First-principles data

ZrHfO₄ in Pc, (Mg(Hf)–Hᵢ) defect complex, polar orthorhombic phase, Hf and Zr in alternate (001) planes, charge 0, spin 1/2, about C1 symmetry, nucleus: Zr with 7 O at 2.02 to 2.28 Å, 2.27 Å from the atom with the most spin / HSE06 (remark: this charge is never the stable one; the isotropic part is numerically unsure by about 3 MHz; the isotropic part lacks core polarization) / principal ⁹¹Zr hyperfine value (smallest in size): 8.41 MHz / principal ⁹¹Zr hyperfine value (middle in size): 8.56 MHz / principal ⁹¹Zr hyperfine value (largest in size): 9.19 MHz
m-ZrO₂, (Si(Zr)–Ti(Zr)) defect complex, charge -1, spin 1/2, about C1 symmetry, nucleus: Zr with 7 O at 2.07 to 2.25 Å, 3.37 Å from the atom with the most spin / HSE06 (remark: hardly checked against measurements for such a metal; the isotropic part is numerically unsure by about 3 MHz; the isotropic part lacks core polarization) / principal ⁹¹Zr hyperfine value (smallest in size): -2.90 MHz / principal ⁹¹Zr hyperfine value (middle in size): -3.36 MHz / principal ⁹¹Zr hyperfine value (largest in size): -3.81 MHz